According to PBEsol on r2SCAN geometries, vacancy-mediated migration of Mg in TaB<sub>2</sub> (space group P6/mmm, No. 191) (on Ta's site, paired with a vacancy of Ta) (remark: the same calculation in r2SCAN missed its lab check; a structure wasn't relaxed in its final electronic state) has an extrinsic diffusion activation energy (fixed vacancy concentration) of 6.74 eV. At the RPBE//rev-vdW-DF2 level, the elementary step SiHC(CH3)(NCH3)2* + * → SiC(CH3)(NCH3)2* + H* on Ni(111) (remark: not checked against measurements) shows a reaction energy E<sub>rxn</sub>, non-interacting separate adsorbates of -0.12 eV. At the RPBE level, H diffusion along the Mo(110)/Ta-terminated WC-type TaN(0001) coincidence interface (matched at 15:14 surface cells, rotated by 0.4°, TaN strained by 1.4% and -0.7%) (remark: the same calculation in r2SCAN missed its lab check; an idealized interface) shows a Q ∥ [-111] (incl. any defect formation) of 0.67 eV, a Q ∥ [1-12] (incl. any defect formation) of 0.67 eV, a change in diffusion activation energy from bulk to boundary (direction of lowest activation energy) of 0.51 eV and an activation energy in the easiest direction minus the bulk value, plus the segregation energy of -0.25 eV. At the HSE06 level, C on O's site in beta-Ga2O3 (space group C2/m) (charge -1, spin 1/2, on the O site with 3 Ga at a mean 1.87 Å, about Cs symmetry, nucleus: Ga with 1 C at 1.90 Å and 5 O at 1.97 to 2.24 Å, 1.9 Å from the atom with the most spin) (remark: the isotropic part lacks core polarization) shows a gallium-69 hyperfine parameter along the principal axis of weakest coupling of -207 MHz, a gallium-69 hyperfine parameter along the principal axis of second-strongest coupling of -226 MHz and a ⁶⁹Ga principal hyperfine coupling constant (largest in magnitude) of -227 MHz. At the rev-vdW-DF2 level, H2 adsorbed on Al/Ru-terminated RuAl(110) (remark: this method missed its lab check on binding energies) shows a harmonic free energy of adsorption at 10 Pa and 200 °C of 0.16 eV, a harmonic free energy of adsorption at 10 Pa and 300 °C of 0.35 eV and a harmonic free energy of adsorption at 10 Pa and 400 °C of 0.54 eV. According to PBEsol on HSE06 geometries, the vacancy-N pair (V<sub>Ga</sub>–N<sub>P</sub>) in GaP (charge -2, spin 1/2, about C1 symmetry, nucleus: P with 3 Ga at 2.34 to 2.37 Å, with the most spin) has a local spin population from Voronoi analysis of 0.307 electrons. According to HSE06, the vacancy-Ti pair (V<sub>O</sub>–Ti<sub>Hf</sub>) in hafnon (HfSiO<sub>4</sub>) (charge -2, spin 1, about Cs symmetry, nucleus: O with 1 Si at 1.61 Å, 1 Hf at 2.06 Å and 1 Ti at 2.27 Å, 2.27 Å from the atom with the most spin, mean of 2 alike) has an isotropic part of the ¹⁷O hyperfine tensor of -1.27 MHz, an electron–nuclear dipolar coupling constant T for ¹⁷O (A∥ = A<sub>iso</sub> + 2T) of -1.23 MHz, a quadrupolar coupling constant χ of oxygen-17 of -3.34 MHz, a quadrupolar asymmetry parameter η<sub>Q</sub> of 0.53, a local spin population from Voronoi analysis of 0.029 electrons and a net p-electron spin within the atom's projector augmented-wave sphere of 0.006 electrons. According to binary-encounter-Bethe (BEB) theory on G0W0 levels//ωB97X-D3(BJ), gaseous RuCp (name: (cyclopentadienyl)ruthenium) (remark: not checked against measurements) has an electron-impact ionisation rate coefficient for Maxwellian electrons at kT = 2 eV of 2.9e-15 m³/s, an electron-impact ionisation rate coefficient for Maxwellian electrons at kT = 3 eV of 1.3e-14 m³/s, an electron-impact ionisation rate coefficient for Maxwellian electrons at kT = 5 eV of 5.3e-14 m³/s and an electron-impact ionisation rate coefficient for Maxwellian electrons at kT = 10 eV of 2e-13 m³/s. At the r2SCAN+rVV10 level, the band of the skeletal bend at C bonded to three C and Ru (the 3rd highest in wavenumber of 3 such; 2 modes per cell) at the reacting site after the step Ru(dmbd)(CO)3 → Ru(dmbd)(CO)2* + CO* (dmbd = 2,3-dimethylbutadiene) on pristine W(110) (1.1 nm² cell) (remark: not checked against measurements; the product may have lower forms) shows a per-cell infrared absorption intensity for light polarized normal to the surface of 1.2 km/mol. According to LC-ωPBE-D3(BJ)/SMD//B3LYP-D4, the aqueous cleavage of the Si-N bond of Si(CH3)(NH2)2-NHSiH3 (a cluster model of SiCN) by HF with H3PO4 (3 further explicit waters, etchant at 1 mol/L, its parts already together, an alternative to the lowest path found, associative path) (remark: this method missed its lab check; ωB97M-V's Si-N barriers are far below those from measured etch rates) has a largest free energy barrier at 25 °C measured from the reactants or any preceding minimum of 48.1 kJ mol⁻¹. According to r2SCAN, one N atom captured by the Al monovacancy in Ti<sub>2</sub>AlC (space group P6<sub>3</sub>/mmc, No. 194) (N next to 2 Al and 2 Ti) has a N Bader charge of -2.04 e and a Bader atomic volume of nitrogen of 17.8 Å^3. At the ωB97X-D3(BJ) level, the transition state of the gas-phase protolysis Ta(CH3)3Cl2 + CH3CH2OH → Ta(CH3CH2O)(CH3)2Cl2 + CH4 (singlet path) shows an incipient H–C bond distance of 1.50 Å and a forming-bond H-C Mayer BO of 0.33. At the DD-PBE0 on r2SCAN+rVV10 geometries level, (Ba, Zr) co-substituted perovskite SrTiO<sub>3</sub> (4 Ba on Sr sites and 4 Zr on Ti sites per 8 formula units) (one quasi-random cell, stress-free, space group P1) (remark: not checked against measurements) shows a calculated energy band gap of 4.38 eV. According to optB86b-vdW on r2SCAN geometries, vacancy-mediated migration of Ir in TiSi (space group Pnma, No. 62) (on Ti's site, paired with a vacancy of Ti, axes b < c < a) (remark: not checked against measurements) has a solute–vacancy binding energy (positive = attractive) of 0.54 eV. According to rev-vdW-DF2 on r2SCAN+rVV10 geometries, the reaction Si-Si + HBr → Si-Br + H-Si of one molecule with one Si-Si bond in a-SiC:H with 42 at.% H (modeled as Si<sub>40</sub>C<sub>44</sub>H<sub>60</sub>) (lowest found in a search over such bonds) (remark: the same calculation in r2SCAN+rVV10 missed its lab check on reaction energies; the glass is a bond-switching model) has a ΔE<sub>rxn</sub> (vs. free molecule + empty glass, negative = favourable) of -0.32 eV. According to HSE06 on r2SCAN geometries, an O atom (of a hydroxyl; neighbours In at 2.09 Å (which has 5 O), In at 2.18 Å (5 O); H at 0.968 Å; 0.97 Å from the defect) at interstitial H (charge +1; as a hydroxyl; nearest metals In at 2.5 Å, In at 2.6 Å, Ga at 2.9 Å, In at 3.2 Å and In at 3.5 Å) in amorphous InGaZnO<sub>4</sub> with a low mass density of 5.53 g cm⁻³ (remark: such values missed their lab check; a learned potential made the glass; the sign means little, as η is near 1) has a NQCC C_Q for ¹⁷O of -6.68 MHz and a η<sub>Q</sub> of 0.99. According to r2SCAN, the H-vacancy pair (H<sub>i</sub>–V<sub>O</sub>) in cubic Y<sub>2</sub>O<sub>3</sub> (charge +1) (remark: the H fills the vacancy) has a mean QTAIM charge q(O) of 3 atoms 3.5 Å from the centre of the defect of -1.47 e, a mean QTAIM charge q(O) of 2 atoms 3.7 Å from the centre of the defect of -1.46 e and a q<sub>Bader</sub>(O) for one atom 4.6 Å from the defect center of -1.45 e. At the binary-encounter-Bethe (BEB) theory on G0W0 levels//ωB97X-D3(BJ) level, gaseous NMe (name: methylnitrogen) (remark: this method missed its lab check) shows a peak value of the total electron ionisation cross-section Q<sub>ion</sub> of 4.81 Å². According to ωB97X-D3(BJ), gaseous Hf(NMe2)3(O2CH)⁻ (doublet, anion of: tris(dimethylamido)(formato)hafnium) (remark: the ion is at best metastable) has a max. Hirshfeld spin on one NMe2 ligand of 0.01 and a Hirshfeld spin population on the formato ligand of 0.91. According to RPBE on rescaled r2SCAN geometries, one nitrogen atom introduced into the amorphous TaC structure (mean over cells, most stable site half filled in equilibrium with ideal N2 gas) (remark: not checked against measurements; the glass itself settled at a site, which makes this unsure; a cell of the glass isn't fully settled; a most stable site has a host atom moved to another place, and a lower one may have been missed; a site's energy may be too low, if the glass itself settled; a learned potential made the glass) has a gas pressure at 25 °C as log₁₀(p/bar) of -35.9, a gas pressure at 100 °C as log₁₀(p/bar) of -26.9 and a gas pressure at 400 °C as log₁₀(p/bar) of -11.0. At the r2SCAN with a full core hole level, the mean spectrum of 8 random O atoms in non-crystalline In-Ga oxide of metal composition In:Ga = 2:1 (defect-free, quenched sample 6, 1 eV broadening, energy scale calibrated to ZnO's measured peak) (remark: not checked against measurements; a learned potential made the glass) shows an O K-edge absorption cross section at the 1st of 2 peaks of 0.99 Mb and a X-ray absorption cross-section σ at the 2nd of 2 O K-edge peaks of 0.76 Mb. At the HSE06 on r2SCAN+rVV10 geometries level, wurtzite GaN with 8.33% Zn and 8.33% Si on the cation sublattice ((0001) film at -2% biaxial strain, one quasi-random Ga40Zn4Si4N48 cell, lowest unconstrained path found for polarization reversal in 48 formula units) shows a calculated energy band gap (at the transition state) of 3.01 eV. According to ωB97M-V//r2SCAN+rVV10, the reaction Si* + 2 AlCl3(g) → [2 Al in Si's place, with 2 Cl adsorbed]* + SiCl4(g) at a top Si atom (originally bonded to 4 O) on amorphous SiO<sub>2</sub> containing 1.4 free OH per nm² (1.45 nm² cell) (remark: not checked against measurements; a state may be metastable; another Si also takes a fifth neighbour, which the equation doesn't show; one patch of a glass that a learned potential made; the site is in a strained three-membered ring; the surface is metastable, as it has a lower form) has a reaction energy of the conversion of -2.42 eV. At the PBE0-D3(BJ) on r2SCAN+rVV10 geometries level, the reaction Sn-O + HF → Sn-F + H-O of one molecule with one Sn-O bond in vitreous ZnSnO<sub>3</sub> (at one 2.03 Å bond picked for a low product, with the attacked Sn bonded to 5 O, and the leaving O to 3 Sn at angles of 114° and 144° to the bond) (remark: a learned potential made the glass) shows a calculated HOMO–LUMO gap at Γ of the initial molecule-free cell of 3.13 eV. According to PBEsol (partly with r2SCAN force constants) + T-matrix, interstitial P in 3C-SiC (space group F-43m) (charge +1) (remark: not checked against measurements; the defect's scattering is probably a little low; a charged defect's resonance can depend on the cell's size; from a small supercell, whose images affect the defect strongly) has a frequency of the lowest phonon-scattering resonance, sharp or broad, determined from scattering phase shifts of 5.1 THz. According to HSE06, a Re atom occupying an Al lattice site (Re<sub>Al</sub>) in Al<sub>7</sub>BN<sub>8</sub> (space group Cm, No. 8) (an ordered alloy, on the 4b site with 4 N neighbours at a mean 1.90 Å) (remark: a charge may not be stable; the carriers may be the host's own) has a lowest value of q among the stable charge states of -3 e. At the r2SCAN level, a Zn atom (neighbours O at 1.94, 2.00, 2.09 and 2.20 Å; H at 1.81 Å; nearest metal Zn at 2.82 Å; 1.81 Å from the defect) at interstitial H (charge -1; as H on metal; nearest metals Zn at 1.8 Å, Ga at 1.8 Å, Zn at 2.2 Å, Zn at 2.5 Å and Zn at 2.7 Å) in In-Ga-Zn oxide (amorphous, 1:1:4 metal atomic ratio) (remark: not checked against measurements; a learned potential made the glass; usually not the lowest form at this charge; without the cell's charged background, about 0.2 eV higher per unit of positive charge; with the core hole its sign may differ) shows an initial-state ΔBE(Zn 1s) vs. the Zn mean in the defect-free film of 0.36 eV and a Zn 1s BE shift (initial state only, same atom, defective minus pristine) of -0.04 eV. At the r2SCAN level, a Zn atom (bonded to 4 O; 3.78 Å from the defect) at an O vacancy (charge 0; the missing O was bonded to 2 Ga and 2 Zn; nearest metals Ga at 1.5 Å, Zn at 1.5 Å, Ga at 1.9 Å, Zn at 2.9 Å and Ga at 3.5 Å) in non-crystalline Ga-Zn oxide of metal composition Ga:Zn = 1:2 (remark: not checked against measurements; a learned potential made the glass; with the core hole its sign may differ) shows an initial-state ΔBE(Zn 1s) vs. the Zn mean in the defect-free film of -0.34 eV and a Zn 1s BE shift (initial state only, same atom, defective minus pristine) of -0.03 eV. At the PBEsol at r2SCAN's lattice level, a H interstitial defect (H<sub>i</sub>) in zircon (ZrSiO<sub>4</sub>) (charge -1, C2h symmetry, local vibrational mode: the highest of 2) (remark: rough, as the stretch pulls hard on its neighbours) shows a ν<sub>harm</sub> of 2125 cm⁻¹. At the HISS level, interstitial H in amorphous In-Ga-Sn oxide (In:Ga:Sn = 1:1:1) (mean over sites, Fermi level at the conduction band minimum, against ½H2) (remark: a learned potential made the glass; not checked against measurements) shows an E^f (q = +1) of -0.72 eV and a defect formation energy ΔE<sub>f</sub>(q = -1) with q = -1 limited to hydride geometries of 0.98 eV. At the PBEsol level, the band of the rock of CH3 bonded to C (mixed with the twist of CH2 bonded to C and Rh; the 4th highest in wavenumber of 4 such; one mode per cell) at the reacting site after the step ZnEt2 → ZnEt* + Et* on pristine Rh(111) (1.0 nm² cell) (remark: such values missed their lab check in r2SCAN+rVV10; the product may have lower forms) shows a ν̃_harm of 801 cm⁻¹. At the r2SCAN ΔSCF on HSE06 geometries level, an In atom (bonded to 5 O at 2.05 to 2.32 Å and 1 H at 2.13 Å; bonded to the added H; 3.3 Å into the amorphous In3GaZn2O8 from the interface) at an O vacancy with added 2 H (charge +2; 1.3 Å into the amorphous In3GaZn2O8 from the interface) in a stack of amorphous HfO2 on amorphous In3GaZn2O8 (remark: atoms' shifts narrowly missed their lab check; one small model of the interface) shows a defect-induced shift in the In 3d binding energy of the same atom of 0.46 eV.